Calculated properties

r²SCAN run on cubic Mo (molybdenum) (Im3̄m), Si_Mo-N_i pair, 108-site supercell, 1.76 Å apart, sharing no host neighbours, N beside 5 Mo (remark: not checked against measurements; the interaction reaches far, so further shells and periodic images may matter) finished: binding energy (positive for attraction) = 0.710 eV
r²SCAN run on hexagonal Ru (ruthenium metal) (P6₃/mmc), Ni_Ru-O_i pair, 96-site supercell, 2.83 Å apart, sharing 3 host neighbours, O beside 4 Ru (remark: not checked against measurements; may not be converged with the k-mesh) finished: binding energy (positive for attraction) = -0.002 eV